Simulation summary

zincblende GaN [F-43m], Pt incorporated on the Ga sublattice (PtGa), 1 in 27 by HSE06 → theoretical widest DOS gap near the Fermi level E_F 1.567 eV, theoretical energy of the lowest unoccupied state relative to the highest occupied state 1.567 eV, net magnetic moment of the simulation cell (spin only) 3 μ_B, maximum local spin moment 1.434 μ_B; vs expt.: undoped GaN (zincblende, F-43m): band gap 3.28 eV
(10-10)-oriented Ca3AgGa3Sn2 surface [P-62m], 18.8 Å film by PBEsol (remark: doubtful) → density of states within about 0.2 eV of the Fermi energy 0.394 states/eV per atom
Zr2B [R3m], neutral Zr-site vacancy (VZr) (site 1 of 4), 24-atom cell by r2SCAN → mean radial shift ⟨Δr⟩ of the defect's first neighbours (negative if inward) -0.014 angstrom, max. displacement of host atoms 0.049 angstrom
SrCu [R-3m], (11-20) surface, 6.4 Å film by r2SCAN+SOC → WF 2.87 eV